Calculated properties

Q: What does PBE give for ordered Mg0.8Zn0.2O (space group Immm) (remark: doubtful)?
A: The orientationally averaged effective hole mass (harmonic average) is 2.250 m_0.

Q: What does RPBE give for Sr3ZrTi2O9 (space group Cmmm) (remark: doubtful)?
A: The orientationally averaged effective hole mass (harmonic average) is 1.415 m_0.

Task: estimate the PBEsol result for ordered Sn0.75Si0.25O2 (space group C2) (remark: doubtful).
Answer: orientationally averaged effective hole mass (harmonic average) 5.875 m_0

Q: What does r2SCAN give for ordered Hf0.5Zr0.5O2 (space group P21) (remark: doubtful)?
A: The orientationally averaged effective hole mass (harmonic average) is 2.401 m_0.

Task: estimate the PBE result for NaYZnN2 (space group I4mm) (remark: doubtful).
Answer: orientationally averaged effective hole mass (harmonic average) 0.851 m_0

Q: What does PBEsol give for ordered In0.4Ga0.4Al0.2P0.4As0.6 (space group Cm)?
A: The orientationally averaged effective hole mass (harmonic average) is 0.115 m_0 and the ΔE_mix vs. Cm In4AlP2As3 and Cm Ga4AlP2As3 is 11.09 meV per atom.

Task: estimate the PBE+D3(BJ) result for Ge2SiP3 (space group Cm) (remark: doubtful: the gap is so narrow that the bands may be inverted).
Answer: orientationally averaged effective hole mass (harmonic average) 0.247 m_0

Task: estimate the vdW-DF-cx result for ScAl2N3 (space group Cc).
Answer: orientationally averaged effective hole mass (harmonic average) 0.779 m_0

Q: What does PBEsol give for ordered In0.5Ga0.5AlO3 (space group R3) (remark: doubtful)?
A: The orientationally averaged effective hole mass (harmonic average) is 1.885 m_0.

Task: estimate the PBE result for ordered HfGe0.5Si0.5O4 (space group I-4) (remark: doubtful).
Answer: orientationally averaged effective hole mass (harmonic average) 1.496 m_0

Task: estimate the RPBE result for Pb6S5Se (space group C2/m) (remark: doubtful).
Answer: orientationally averaged effective hole mass (harmonic average) 0.119 m_0

Task: estimate the r2SCAN result for Al4P2AsSb (space group Pm).
Answer: orientationally averaged effective hole mass (harmonic average) 0.266 m_0 and max. Γ phonon freq. (computed cell) 422.7 cm^-1